Relaxed structures from a DFT study of interstitial O near the interface of HfO2 on Si(001)

They can include metastable forms and reference structures, such as a clean host or a free molecule. Learned potentials proposed many of the starting structures, and made any amorphous part.

A periodic cell (H4Hf39O91Si104, charge -2), relaxed in r2SCAN:
238
Lattice="10.8885 0 0 0 10.8885 0 -0.3885 -0.5417 31.6355" pbc="T T T"
O 6.541 9.619 0.004
Si 2.604 8.934 0.163
O 1.267 4.163 0.263
O 0.974 9.121 0.339
Si 7.65 8.4 0.412
Si 0.061 10.486 0.42
Si 2.449 3.052 0.513
Si 5.561 10.848 0.605
Si 5.889 4.931 0.737
Si 0.14 5.299 0.682
Si 7.576 3.204 0.8
Si 1.255 1.303 1.65
Si 1.415 6.898 1.819
Si 9.312 9.473 1.769
Si 4.019 4.072 1.928
Si 9.424 4.113 1.928
Si 6.711 6.786 1.895
Si 4.009 9.579 1.883
Si 6.719 1.407 2.001
Si 10.777 2.615 3.141
Si 10.749 8.096 3.124
Si 2.583 0.03 3.17
Si 8.077 -0.037 3.23
Si 2.587 5.439 3.223
Si 5.276 8.109 3.216
Si 5.271 2.675 3.327
Si 8.103 5.492 3.298
Si 1.251 4.008 4.529
Si 1.19 9.511 4.494
Si 3.903 1.32 4.638
Si 9.437 1.314 4.58
Si 6.679 4.089 4.594
Si 3.929 6.765 4.605
Si 9.455 6.834 4.624
Si 6.665 9.488 4.552
Si 5.305 -0.052 5.931
Si 10.768 -0.045 5.938
Si 8.047 2.689 5.915
Si 10.794 5.394 5.907
Si 2.552 8.157 5.898
Si 8.03 8.157 5.939
Si 2.559 2.69 5.971
Si 5.305 5.426 5.964
Si 1.213 1.321 7.312
Si 6.669 1.326 7.286
Si 3.937 4.054 7.318
Si 9.409 4.056 7.267
Si 1.232 6.769 7.293
Si 6.674 6.797 7.297
Si 3.929 9.485 7.277
Si 9.383 9.506 7.31
Si 2.583 -0.04 8.637
Si 10.744 2.697 8.648
Si 8.045 5.421 8.617
Si 5.284 8.132 8.646
Si 8.017 -0.029 8.673
Si 5.304 2.68 8.659
Si 2.583 5.419 8.683
Si 10.736 8.122 8.654
Si 3.915 1.315 10.013
Si 9.386 1.351 10.012
Si 1.205 4.044 10.036
Si 6.684 4.077 9.976
Si 3.958 6.775 10.038
Si 9.379 6.753 10.023
Si 1.232 9.491 9.991
Si 6.624 9.491 10.023
Si -0.113 -0.014 11.336
Si 8.036 2.744 11.346
Si 5.247 -0.041 11.387
Si 2.564 2.67 11.394
Si 5.325 5.391 11.376
Si 10.74 5.406 11.407
Si 2.579 8.143 11.368
Si 7.964 8.084 11.361
Si 6.598 1.425 12.63
Si 9.369 9.492 12.587
Si 3.953 4.029 12.725
Si 1.254 6.768 12.729
Si 1.209 1.317 12.792
Si 9.378 4.055 12.794
Si 6.638 6.724 12.806
Si 3.893 9.48 12.79
Si 7.999 0.039 13.81
Si 10.7 8.145 13.963
Si 5.283 2.691 14.135
Si 2.655 5.409 14.092
Si 5.227 8.077 14.141
Si 2.55 -0.039 14.197
Si -0.117 2.718 14.165
Si 8.006 5.363 14.207
Si 6.688 9.589 15.149
Si 9.25 1.313 15.302
Si 9.473 6.763 15.412
Si 1.123 9.415 15.443
Si 1.315 4.09 15.508
Si 3.969 1.299 15.563
Si 6.601 4.02 15.612
Si 3.925 6.718 15.638
Si 8.105 8.329 16.435
Si 10.317 10.588 16.567
Si 5.558 -0.021 16.746
Si 0.337 5.857 16.72
Si 1.985 7.608 16.664
Si 7.691 2.288 16.786
Si 2.903 2.955 16.878
Si 5.136 5.196 17.104
O 9.168 9.474 17.197
O 6.646 1.099 17.319
O 6.957 7.623 17.303
O 4.021 4.008 17.559
O 5.003 9.882 17.95
O 10.554 0.421 18.026
H 8.389 2.828 17.978
H 2.167 8.031 18.07
O -0.03 5.408 18.225
O 2.308 2.318 18.254
O 5.708 5.753 18.533
Hf 5.959 7.987 19.02
Hf 9.187 10.241 19.318
O 7.693 8.97 19.367
Hf 0.967 1.408 19.456
O 1.664 10.308 19.521
O 3.902 7.904 19.567
Hf 3.671 10.017 19.703
O 10.534 2.842 19.758
O 8.54 6.135 19.816
O 8.043 0.917 19.882
O 4.313 1.081 19.89
O 5.954 3.024 20.038
Hf 10.08 4.858 19.97
Hf 3.913 3.186 20.213
O 10.092 8.748 20.286
O 2.46 4.578 20.463
Hf 6.811 4.955 20.466
O 5.484 9.753 20.62
O 8.479 3.776 20.683
O 6.496 7.126 20.738
O 10.459 0.384 20.764
Hf 6.21 0.927 20.78
O 2.062 1.99 21.046
O 4.792 5.074 21.053
Hf 3.327 6.645 21.14
Hf 8.356 7.865 21.167
Hf 9.183 2.003 21.397
O 0.326 5.304 21.521
Hf 0.848 9.591 21.46
O 1.512 7.657 21.555
O 2.944 10.071 21.617
O 7.673 9.873 21.825
O 7.281 1.935 22.216
O 4.014 2.895 22.225
Hf 1.639 3.838 22.273
O 4.406 7.696 22.335
O 9.113 6.361 22.391
O -0.245 2.863 22.527
O 6.869 4.914 22.515
O 5.193 0.477 22.636
Hf 3.147 0.863 22.764
O 10.208 8.754 22.84
Hf 5.694 9.143 22.769
O 3.007 5.461 22.916
Hf 0.141 6.784 22.991
O 1.083 -0.172 23.19
Hf 4.966 4.552 23.235
O 7.405 7.976 23.227
O 9.251 0.782 23.347
O 2.019 2.307 23.667
Hf 8.633 9.784 23.696
O 0.841 5.065 24.044
Hf 7.817 6.021 24.012
Hf 0.193 1.521 24.075
Hf 6.731 1.485 24.132
O 1.617 7.755 24.316
O 6.724 10.367 24.318
O 5.815 3.205 24.435
O 3.259 -0.183 24.527
O 5.703 6.024 24.495
O 9.901 6.67 24.818
O 4.952 8.659 24.768
Hf 2.595 6.029 24.946
O 3.623 4.286 25.083
O 8.522 4.428 25.193
Hf 1.598 9.584 25.291
O 0.235 2.895 25.524
O 0.656 0.422 25.745
O 5.165 1.283 25.732
O 7.989 1.553 25.722
O 8.815 9.621 25.681
Hf 10.492 4.826 25.769
O 7.624 7.046 25.823
Hf 4.629 10.263 26.029
Hf 5.661 7.293 26.099
Hf 4.408 3.03 26.381
O 1.386 5.71 26.527
O 3.664 6.834 26.48
Hf 9.369 7.781 26.572
O 0.261 8.75 26.662
O 2.937 9.458 26.782
Hf 7.805 3.315 26.883
O 5.957 4.241 26.87
O 6.198 9.225 27.022
Hf 7.962 -0.107 27.276
O 2.5 2.712 27.303
Hf 0.467 1.828 27.353
O 9.779 3.415 27.351
O 9.872 6.007 27.508
O 9.767 0.517 27.833
O 7.112 1.732 27.994
O 4.383 0.268 28.083
Hf 2.33 6.679 28.114
O 6.129 6.765 28.109
O 8.843 8.903 28.203
O 1.357 0.224 28.455
O 4.724 2.979 28.679
O 3.687 5.31 28.704
Hf -0.138 9.748 28.683
O 7.824 4.346 28.752
Hf 5.845 4.917 28.878
O 1.51 8.405 28.895
Hf 10.108 4.64 29.047
Hf 2.992 9.914 29.042
O 6.938 -0.417 29.13
O 0.528 2.97 29.084
Hf 2.515 3.614 29.13
O 1.207 5.353 29.14
O 4.397 8.485 29.212
Hf 6.363 8.515 29.189
Hf 5.622 1.189 29.277
O 7.465 7.376 30.51
O 10.188 10.265 30.514
O 2.794 2.408 30.693
O 5.416 4.785 30.8
O 4.847 0.309 30.905
O 9.86 5.141 30.935
O 2.516 9.795 30.947
H 7.366 2.259 30.973
H 2.62 7.222 30.978

A periodic cell (H4Hf39O91Si104, charge -2), relaxed in r2SCAN:
238
Lattice="10.8885 0 0 0 10.8885 0 -0.3885 -0.5417 31.6355" pbc="T T T"
O 6.629 9.603 0.007
O 1.239 4.134 0.272
Si 0.148 9.857 0.315
Si 7.638 8.294 0.407
Si 2.539 3.16 0.458
O 0.405 0.564 0.628
Si 5.525 10.734 0.552
Si 5.886 4.897 0.717
Si 0.011 5.146 0.684
Si 2.107 8.427 0.719
Si 1.991 0.941 0.834
Si 7.539 3.14 0.794
Si 9.305 9.293 1.773
Si 3.967 9.422 1.821
Si 6.714 6.714 1.897
Si 6.649 1.333 1.972
Si 9.41 3.942 2.009
Si 4.024 4.104 1.961
Si 1.158 6.736 1.99
Si 2.637 0.032 3.01
Si 0.057 2.516 3.123
Si 8.132 -0.036 3.171
Si 5.303 8.069 3.2
Si 5.261 2.661 3.324
Si 2.606 5.432 3.296
Si 8.109 5.433 3.29
Si 10.633 8.064 3.282
Si 1.192 9.572 4.429
Si 9.46 1.375 4.537
Si 6.679 9.508 4.503
Si 3.857 1.311 4.584
Si 1.162 4.032 4.553
Si 6.661 4.076 4.598
Si 3.93 6.802 4.633
Si 9.37 6.767 4.723
Si 5.288 -0.039 5.887
Si 10.742 -0.023 5.901
Si 2.528 2.705 5.933
Si 8.029 2.672 5.907
Si 2.526 8.205 5.879
Si 5.285 5.421 5.968
Si 10.781 5.41 5.981
Si 7.975 8.172 5.957
Si 1.192 1.33 7.287
Si 6.641 1.33 7.275
Si 3.911 4.045 7.307
Si 9.383 4.039 7.281
Si 1.218 6.817 7.308
Si 6.64 6.797 7.311
Si 3.922 9.505 7.259
Si 9.377 9.514 7.291
Si 2.571 -0.021 8.619
Si 8.028 5.422 8.619
Si 5.255 8.139 8.646
Si 8.001 -0.024 8.656
Si 5.283 2.682 8.657
Si 10.727 2.69 8.651
Si 2.566 5.43 8.671
Si 10.719 8.149 8.666
Si 3.896 1.325 10.012
Si 9.367 1.348 10.011
Si 1.188 4.051 10.027
Si 6.664 4.081 9.975
Si 3.937 6.778 10.038
Si 9.364 6.761 10.02
Si 1.219 9.516 9.99
Si 6.61 9.496 10.013
Si -0.128 -0.003 11.342
Si 8.021 2.749 11.343
Si 5.234 -0.034 11.38
Si 2.546 2.681 11.393
Si 5.309 5.397 11.376
Si 10.725 5.412 11.402
Si 7.949 8.091 11.357
Si 2.561 8.153 11.362
Si 6.586 1.429 12.628
Si 9.357 9.495 12.588
Si 3.939 4.035 12.725
Si 1.241 6.774 12.724
Si 1.194 1.329 12.795
Si 9.365 4.06 12.79
Si 6.625 6.73 12.805
Si 3.882 9.485 12.786
Si 7.989 0.045 13.81
Si 10.688 8.147 13.962
Si 5.271 2.694 14.133
Si 2.644 5.416 14.091
Si 5.215 8.082 14.14
Si 2.539 -0.034 14.193
Si -0.129 2.727 14.168
Si 7.995 5.369 14.204
Si 6.679 9.592 15.148
Si 9.242 1.318 15.305
Si 9.466 6.763 15.413
Si 1.113 9.419 15.44
Si 1.308 4.095 15.508
Si 3.961 1.3 15.563
Si 6.592 4.023 15.609
Si 3.916 6.722 15.639
Si 8.098 8.332 16.431
Si 10.309 10.591 16.568
Si 5.553 -0.019 16.749
Si 0.332 5.86 16.721
Si 1.976 7.614 16.666
Si 7.681 2.293 16.787
Si 2.898 2.956 16.879
Si 5.13 5.197 17.103
O 9.157 9.479 17.197
O 6.637 1.104 17.323
O 6.949 7.618 17.293
O 4.019 4.007 17.563
O 10.551 0.416 18.031
H 8.376 2.836 17.98
O 5.005 9.883 17.957
H 2.16 8.039 18.071
O -0.029 5.4 18.225
O 2.309 2.317 18.26
O 5.705 5.75 18.534
Hf 5.964 7.976 19.016
Hf 9.182 10.239 19.323
O 7.694 8.958 19.357
Hf 0.97 1.4 19.457
O 1.676 10.306 19.523
O 3.911 7.905 19.572
Hf 3.683 10.015 19.71
O 10.539 2.834 19.771
O 8.536 6.122 19.801
O 8.044 0.922 19.887
O 4.317 1.081 19.902
O 5.96 3.021 20.042
Hf 10.079 4.85 19.967
Hf 3.916 3.184 20.208
O 10.104 8.74 20.265
O 2.467 4.571 20.461
Hf 6.817 4.949 20.468
O 5.495 9.759 20.634
O 8.484 3.77 20.695
O 6.501 7.119 20.74
O 10.464 0.375 20.768
Hf 6.216 0.934 20.789
O 2.063 1.983 21.052
O 4.798 5.071 21.059
Hf 3.341 6.646 21.143
Hf 8.367 7.859 21.156
Hf 9.193 1.997 21.409
O 0.332 5.29 21.515
O 1.522 7.647 21.547
Hf 0.855 9.582 21.455
O 2.945 10.07 21.625
O 7.715 9.859 21.801
O 7.289 1.927 22.232
O 4.018 2.889 22.225
Hf 1.642 3.825 22.269
O 4.411 7.702 22.344
O 9.114 6.342 22.374
O -0.235 2.851 22.547
O 6.872 4.894 22.521
O 5.201 0.469 22.656
Hf 3.157 0.861 22.766
O 10.22 8.73 22.807
Hf 5.713 9.142 22.773
O 3.007 5.456 22.909
Hf 0.142 6.77 22.977
O 1.083 -0.187 23.205
Hf 4.965 4.545 23.237
O 7.422 7.969 23.221
O 9.272 0.785 23.346
O 2.026 2.299 23.677
Hf 8.669 9.783 23.676
O 0.843 5.052 24.037
Hf 7.818 6.013 23.998
Hf 0.207 1.51 24.098
Hf 6.751 1.471 24.151
O 1.606 7.755 24.313
O 6.79 10.361 24.294
O 5.805 3.188 24.447
O 3.251 -0.172 24.543
O 5.698 6.038 24.476
O 9.898 6.661 24.798
O 4.972 8.708 24.773
Hf 2.591 6.024 24.931
O 3.636 4.298 25.077
O 8.534 4.419 25.188
Hf 1.629 9.586 25.28
O 0.251 2.875 25.554
O 8.02 1.553 25.732
O 8.914 9.625 25.657
O 0.637 0.381 25.787
O 5.19 1.267 25.764
Hf 10.506 4.812 25.76
O 7.612 7.036 25.816
Hf 5.653 7.315 26.081
Hf 4.596 10.27 26.093
Hf 4.447 3.041 26.362
O 3.654 6.876 26.442
O 1.389 5.708 26.514
Hf 9.341 7.759 26.551
O 5.985 4.286 26.847
O 0.33 8.616 26.769
O 2.919 9.461 26.775
Hf 7.817 3.33 26.885
O 6.182 9.253 27.039
Hf 8.004 -0.11 27.288
O 2.525 2.716 27.277
Hf 0.495 1.818 27.396
O 9.79 3.404 27.375
O 9.859 5.995 27.478
O 9.795 0.499 27.921
O 7.116 1.743 27.988
Hf 2.323 6.78 28.068
O 6.075 6.823 28.102
O 8.801 8.908 28.126
O 4.341 0.302 28.15
O 1.382 0.231 28.54
O 4.756 3.033 28.627
Hf -0.036 9.643 28.574
O 7.827 4.379 28.736
O 3.687 5.42 28.672
Hf 5.862 4.96 28.866
Hf 10.127 4.664 29.033
O 1.725 8.502 29.013
O 6.958 -0.381 29.143
O 0.58 3.024 29.083
Hf 2.547 3.725 29.052
O 1.192 5.452 29.115
Hf 6.385 8.543 29.215
Hf 5.641 1.225 29.273
O 4.438 8.622 29.425
Hf 3.036 10.07 29.377
O 10.27 9.188 30.392
O 7.429 7.294 30.492
O 2.957 2.689 30.668
O 4.784 0.182 30.831
O 5.419 4.774 30.783
O 9.807 5.078 30.936
H 7.338 2.216 30.955
H 2.196 7.279 31.087
O 2.295 -0.423 31.204

A periodic cell (H4Hf39O91Si104), relaxed in r2SCAN:
238
Lattice="10.8885 0 0 0 10.8885 0 -0.3885 -0.5417 31.6355" pbc="T T T"
O 6.662 9.732 0.179
O 1.25 4.168 0.326
Si 7.729 8.497 0.382
Si 2.475 3.096 0.547
Si 5.549 -0.007 0.606
Si 0.029 5.214 0.643
Si 5.967 5.005 0.718
Si 2.426 8.311 0.671
Si 7.588 3.217 0.813
O 0.545 0.18 1.032
Si 1.382 1.379 1.867
Si 4.079 4.152 1.94
Si 1.221 6.8 1.934
Si 6.805 6.873 1.949
Si 9.326 9.428 1.911
Si 3.994 9.59 1.876
Si 6.688 1.447 2.033
Si 9.402 4.089 2.003
Si 10.816 2.679 3.243
Si 5.343 8.206 3.237
Si 2.717 0.079 3.296
Si 8.117 0.051 3.263
Si 2.668 5.498 3.263
Si 10.79 8.182 3.271
Si 5.313 2.763 3.377
Si 8.142 5.535 3.353
Si 1.302 4.087 4.584
Si 3.995 6.855 4.635
Si 6.725 9.54 4.6
Si 1.275 9.594 4.595
Si 4.004 1.397 4.728
Si 9.478 1.364 4.654
Si 6.718 4.149 4.655
Si 9.47 6.86 4.715
Si 5.389 0.012 6.001
Si 10.802 0.004 6.009
Si 8.082 2.743 5.972
Si 2.611 2.755 6.017
Si -0.039 5.45 5.981
Si 5.339 5.488 6.005
Si 2.612 8.204 5.966
Si 8.069 8.216 6.003
Si 9.45 4.102 7.317
Si 6.706 6.847 7.345
Si 3.988 9.544 7.324
Si 1.253 1.385 7.352
Si 6.729 1.379 7.359
Si 3.981 4.113 7.366
Si 1.285 6.822 7.357
Si 9.426 9.55 7.373
Si 2.624 0.015 8.668
Si 8.062 0.012 8.734
Si 5.341 2.728 8.705
Si 10.779 2.742 8.695
Si 2.624 5.46 8.736
Si 8.079 5.466 8.655
Si 5.323 8.179 8.694
Si 10.776 8.163 8.707
Si 6.721 4.12 10.013
Si 1.273 9.538 10.022
Si 3.948 1.36 10.05
Si 9.428 1.391 10.059
Si 1.24 4.083 10.078
Si 3.997 6.816 10.08
Si 9.412 6.79 10.062
Si 6.66 9.53 10.068
Si -0.076 0.02 11.37
Si 5.271 -0.008 11.418
Si 2.592 2.703 11.431
Si 8.065 2.777 11.377
Si -0.123 5.435 11.44
Si 5.356 5.424 11.409
Si 7.992 8.113 11.397
Si 2.608 8.179 11.395
Si 9.399 9.522 12.609
Si 6.62 1.457 12.651
Si 1.281 6.798 12.749
Si 1.237 1.347 12.823
Si 3.982 4.06 12.752
Si 9.403 4.082 12.821
Si 6.664 6.75 12.838
Si 3.917 9.509 12.816
Si 8.017 0.064 13.82
Si -0.169 8.165 13.977
Si 2.676 5.433 14.112
Si 2.57 -0.018 14.217
Si -0.1 2.738 14.188
Si 5.302 2.71 14.156
Si 8.024 5.378 14.229
Si 5.241 8.096 14.161
Si 6.704 9.608 15.15
Si 9.259 1.334 15.314
Si 9.492 6.776 15.419
Si 1.333 4.107 15.518
Si 1.143 9.43 15.452
Si 3.986 1.314 15.577
Si 6.621 4.028 15.63
Si 3.94 6.738 15.658
Si 8.105 8.328 16.427
Si 10.32 10.59 16.552
Si 0.352 5.871 16.724
Si 1.996 7.625 16.677
Si 5.567 -0.018 16.75
Si 7.699 2.291 16.81
Si 2.911 2.961 16.889
Si 5.144 5.197 17.103
O 9.172 9.473 17.182
O 6.653 1.1 17.331
O 6.947 7.616 17.279
O 4.029 4.014 17.568
O 5 9.868 17.933
O 10.546 0.422 18.01
H 8.395 2.829 18.003
H 2.16 8.056 18.081
O -0.023 5.4 18.218
O 2.331 2.32 18.275
O 5.724 5.743 18.532
Hf 5.955 7.963 19.008
O 7.69 8.94 19.349
Hf 9.184 10.213 19.288
Hf 0.955 1.378 19.432
O 3.891 7.859 19.54
O 1.644 10.274 19.487
O 10.526 2.813 19.745
Hf 3.649 9.969 19.664
O 8.514 6.107 19.775
O 8.027 0.874 19.861
O 4.287 1.034 19.877
Hf 10.053 4.827 19.935
O 5.933 2.986 19.988
Hf 3.894 3.14 20.159
O 10.088 8.708 20.239
O 2.437 4.521 20.437
Hf 6.788 4.922 20.422
O 8.453 3.74 20.642
O 5.464 9.708 20.588
O 10.446 0.349 20.74
Hf 6.188 0.885 20.743
O 6.483 7.104 20.737
O 2.041 1.933 21.035
O 4.769 5.029 21.018
Hf 3.305 6.594 21.101
Hf 8.356 7.825 21.133
Hf 9.157 1.971 21.36
Hf 0.829 9.538 21.414
O 0.304 5.252 21.486
O 1.487 7.604 21.527
O 2.922 10.022 21.582
O 7.633 9.82 21.811
O 7.25 1.902 22.175
O 4.014 2.826 22.186
Hf 1.606 3.775 22.228
O 9.079 6.291 22.344
O 4.371 7.649 22.304
O -0.273 2.807 22.511
O 6.838 4.854 22.477
O 5.184 0.419 22.617
Hf 3.137 0.818 22.709
Hf 5.679 9.079 22.719
O 10.155 8.684 22.778
O 2.983 5.394 22.877
Hf 0.104 6.727 22.942
O 1.05 -0.26 23.17
Hf 4.941 4.473 23.187
O 7.388 7.92 23.221
O 9.21 0.734 23.312
O 1.997 2.235 23.634
Hf 8.607 9.733 23.66
Hf 0.171 1.44 24.026
O 0.803 4.996 23.993
Hf 7.77 5.96 23.952
Hf 6.704 1.429 24.076
O 1.574 7.688 24.292
O 6.7 10.309 24.325
O 5.835 3.168 24.423
O 5.642 5.967 24.443
O 3.222 -0.259 24.483
O 4.918 8.597 24.731
O 9.853 6.595 24.768
Hf 2.55 5.942 24.878
O 3.584 4.199 25.035
O 8.481 4.357 25.135
Hf 1.601 9.525 25.236
O 0.207 2.8 25.497
O 8.838 9.545 25.643
O 0.565 0.301 25.71
O 5.112 1.24 25.663
O 7.966 1.487 25.688
Hf 10.449 4.727 25.701
O 7.557 6.935 25.813
Hf 5.59 7.219 26.039
Hf 4.618 10.215 25.966
Hf 4.356 2.967 26.343
O 3.597 6.761 26.434
O 1.336 5.575 26.46
Hf 9.296 7.673 26.498
O 0.278 8.561 26.682
Hf 7.736 3.272 26.803
O 5.883 4.206 26.839
O 2.939 9.423 26.753
O 6.168 9.174 26.989
Hf 7.937 -0.145 27.207
Hf 0.419 1.742 27.317
O 2.458 2.642 27.284
O 9.711 3.326 27.309
O 9.832 5.915 27.451
O 9.717 0.433 27.869
O 7.046 1.699 27.925
O 4.348 0.253 28.037
Hf 2.228 6.571 28.017
O 6.008 6.736 28.091
O 8.779 8.815 28.122
O 1.309 0.125 28.326
Hf -0.13 9.586 28.477
O 4.683 2.949 28.693
O 7.765 4.314 28.698
O 3.607 5.27 28.692
Hf 5.78 4.873 28.833
O 1.674 8.32 28.881
Hf 10.028 4.551 28.979
Hf 2.983 9.896 29.017
O 6.947 -0.428 29.094
O 0.47 2.886 29.06
Hf 2.452 3.562 29.095
O 1.12 5.277 29.112
Hf 6.414 8.498 29.085
Hf 5.593 1.148 29.224
O 4.512 8.669 29.454
O 10.51 9.361 30.433
O 7.494 7.446 30.512
O 2.786 2.465 30.728
O 5.448 4.844 30.796
O 2.134 10.323 30.816
O 4.834 0.329 30.916
O 9.778 5.043 30.904
H 7.46 2.284 31.008
H 2.769 7.065 31.215
Si 0.844 9.584 31.457

A periodic cell (H4Hf39O91Si104), relaxed in HSE06:
238
Lattice="10.8885 0 0 0 10.8885 0 -0.3885 -0.5417 31.6355" pbc="T T T"
O 6.604 9.667 0.091
O 1.469 9.473 0.204
Si 0.055 10.28 0.245
O 1.307 4.275 0.293
Si 7.672 8.42 0.443
Si 2.517 3.212 0.627
Si 5.526 10.833 0.558
O 0.383 0.915 0.687
Si 5.946 5.001 0.747
Si 0.044 5.255 0.655
Si 2.489 8.308 0.734
Si 7.571 3.23 0.825
Si 1.352 1.572 1.847
Si 9.38 9.433 1.762
Si 6.737 6.84 1.926
Si 4.02 9.595 1.92
Si 6.668 1.421 1.979
Si 9.403 4.114 1.998
Si 4.1 4.202 1.978
Si 1.209 6.821 1.979
Si 8.14 0.027 3.172
Si 2.602 0.07 3.21
Si 10.803 2.752 3.301
Si 2.665 5.526 3.295
Si 8.108 5.543 3.333
Si 5.346 8.191 3.266
Si 10.699 8.173 3.263
Si 5.287 2.725 3.35
Si 9.436 1.368 4.613
Si 1.286 4.138 4.623
Si 6.693 4.132 4.622
Si 1.211 9.577 4.559
Si 6.745 9.575 4.561
Si 3.921 1.377 4.666
Si 3.974 6.88 4.663
Si 9.434 6.855 4.713
Si 5.345 0.009 5.941
Si 8.052 2.737 5.95
Si 10.766 0.013 5.975
Si 2.588 2.756 6.003
Si 5.322 5.477 5.987
Si 10.811 5.473 5.997
Si 2.568 8.225 5.957
Si 8.04 8.225 5.988
Si 1.222 1.383 7.327
Si 6.682 1.378 7.319
Si 9.42 4.095 7.302
Si 6.683 6.847 7.323
Si 3.964 9.552 7.298
Si 3.961 4.109 7.351
Si 1.253 6.842 7.356
Si 9.402 9.556 7.352
Si 2.6 0.019 8.643
Si 8.056 5.467 8.635
Si 8.025 0.016 8.699
Si 5.318 2.727 8.688
Si 10.752 2.738 8.675
Si 2.598 5.462 8.713
Si 5.293 8.177 8.666
Si 10.749 8.179 8.7
Si 3.924 1.36 10.028
Si 9.396 1.388 10.032
Si 6.7 4.12 9.993
Si 9.389 6.792 10.042
Si 1.253 9.547 10.008
Si 6.635 9.528 10.037
Si 1.216 4.082 10.052
Si 3.972 6.816 10.057
Si -0.104 0.023 11.348
Si 5.251 -0.01 11.391
Si 2.567 2.703 11.404
Si 8.046 2.779 11.356
Si 5.334 5.425 11.385
Si 10.747 5.435 11.415
Si 7.967 8.114 11.368
Si 2.587 8.18 11.375
Si 6.603 1.453 12.625
Si 9.376 9.518 12.583
Si 3.961 4.057 12.723
Si 1.265 6.793 12.726
Si 1.214 1.349 12.798
Si 9.388 4.081 12.799
Si 6.646 6.751 12.811
Si 3.902 9.508 12.793
Si 7.999 0.06 13.797
Si 10.7 8.16 13.947
Si 5.282 2.708 14.124
Si 2.66 5.426 14.088
Si 5.227 8.094 14.136
Si 2.552 -0.017 14.186
Si -0.115 2.74 14.168
Si 8.008 5.381 14.2
Si 6.688 9.606 15.133
Si 9.247 1.329 15.289
Si 9.479 6.776 15.395
Si 1.128 9.424 15.412
Si 3.971 1.314 15.547
Si 1.323 4.102 15.503
Si 6.604 4.027 15.592
Si 3.93 6.729 15.626
Si 8.105 8.339 16.405
Si 10.322 10.593 16.528
Si 1.986 7.619 16.634
Si 5.548 -0.014 16.729
Si 0.342 5.869 16.698
Si 7.679 2.289 16.767
Si 2.912 2.961 16.875
Si 5.142 5.196 17.079
O 9.174 9.48 17.169
O 6.631 1.108 17.3
O 6.965 7.653 17.294
O 4.029 4.015 17.547
O 4.986 9.893 17.935
O 10.577 0.409 17.993
H 8.37 2.827 17.962
H 2.165 8.054 18.036
O -0.026 5.404 18.198
O 2.356 2.309 18.269
O 5.736 5.742 18.503
Hf 5.963 7.972 19.008
Hf 9.216 10.197 19.268
Hf 0.983 1.363 19.422
O 7.709 8.945 19.382
O 3.89 7.852 19.542
O 1.653 10.262 19.498
Hf 3.655 9.958 19.671
O 10.561 2.802 19.757
O 8.557 6.111 19.813
O 8.069 0.851 19.854
O 4.301 1.02 19.932
Hf 10.091 4.82 19.925
O 5.946 2.972 20.005
Hf 3.917 3.132 20.172
O 10.1 8.707 20.255
Hf 6.806 4.919 20.408
O 2.456 4.516 20.461
O 8.483 3.736 20.608
O 5.464 9.683 20.584
O 10.474 0.34 20.742
Hf 6.228 0.85 20.741
O 6.504 7.093 20.715
O 2.064 1.931 21.035
O 4.788 5.018 21.011
Hf 3.309 6.567 21.097
Hf 8.373 7.806 21.135
Hf 9.191 1.972 21.338
Hf 0.826 9.525 21.431
O 0.316 5.223 21.508
O 1.487 7.594 21.541
O 2.909 10.035 21.596
O 7.583 9.85 21.858
O 7.298 1.89 22.141
O 4.014 2.841 22.208
Hf 1.631 3.755 22.251
O 4.386 7.625 22.282
O 6.866 4.907 22.45
O 9.103 6.294 22.377
O -0.248 2.767 22.535
O 5.227 0.431 22.606
Hf 3.189 0.835 22.687
Hf 5.674 9.053 22.713
O 10.133 8.671 22.786
O 3.012 5.381 22.9
Hf 0.123 6.704 22.962
Hf 4.995 4.478 23.19
O 7.391 7.917 23.218
O 1.019 -0.34 23.253
O 9.201 0.721 23.364
O 2.006 2.189 23.638
Hf 8.591 9.71 23.669
Hf 6.76 1.453 24.05
O 0.833 4.977 24.019
Hf 7.794 5.953 23.977
Hf 0.184 1.416 24.062
O 6.006 3.216 24.336
O 1.598 7.654 24.308
O 3.279 -0.302 24.431
O 6.632 10.315 24.404
O 5.679 5.949 24.476
O 4.937 8.535 24.709
O 9.884 6.575 24.787
Hf 2.585 5.909 24.904
O 3.639 4.163 25.074
O 8.511 4.36 25.174
Hf 1.633 9.527 25.173
O 0.216 2.783 25.523
O 5.09 1.319 25.553
O 8.837 9.548 25.642
O 7.96 1.465 25.724
Hf 10.47 4.722 25.73
O 0.718 0.336 25.774
O 7.592 6.958 25.816
Hf 4.785 10.239 25.82
Hf 5.622 7.208 26.074
Hf 4.318 2.93 26.432
O 1.371 5.552 26.489
O 3.613 6.748 26.463
Hf 9.351 7.687 26.501
O 0.299 8.626 26.663
O 3.048 9.412 26.692
Hf 7.749 3.244 26.819
O 5.887 4.131 26.878
O 6.18 9.15 26.991
Hf 7.978 -0.177 27.247
O 9.736 3.319 27.329
Hf 0.439 1.761 27.352
O 2.453 2.623 27.363
O 9.868 5.922 27.469
O 9.795 0.405 27.831
O 4.447 0.287 27.904
O 7.098 1.668 27.984
Hf 2.249 6.53 28.056
O 6.033 6.706 28.117
O 8.803 8.809 28.11
O 1.386 0.118 28.549
Hf -0.102 9.596 28.557
O 4.697 2.904 28.745
O 7.789 4.3 28.703
O 3.616 5.217 28.698
Hf 3.079 9.828 28.654
Hf 5.8 4.841 28.87
O 1.658 8.336 28.887
Hf 10.02 4.556 29.006
O 6.945 -0.472 29.107
O 0.467 2.89 29.093
O 1.136 5.268 29.147
Hf 5.615 1.11 29.241
Hf 2.439 3.545 29.187
Hf 6.425 8.456 29.152
O 4.473 8.619 29.368
O 10.046 9.695 30.371
O 7.473 7.393 30.546
O 4.693 0.198 30.833
O 2.789 2.441 30.798
O 5.433 4.816 30.807
O 9.795 5.083 30.911
H 7.422 2.317 31.005
H 2.741 7.069 31.219
